DFT results

| compound | symmetry | case | method | lattice constant a [Å] | lattice constant c [Å] | density [g/cm³] | mean distance to the nearest neighbour [Å] | shortest distance from Al to its first shell of neighbours [Å] | longest distance from Al to its first shell of neighbours [Å] | experimental value |
|---|---|---|---|---|---|---|---|---|---|---|
| BaAl4 | I4/mmm | under 6 GPa | DFT-PBEsol | 4.367 | 11.03 | 3.874 | 2.752 | 2.577 | 2.631 | BaAl4 (tetragonal, I4/mmm) at ambient pressure: a = 4.53 Å; BaAl4 (I4/mmm) at ambient pressure: density 3.54 g/cm³ (X-ray density) |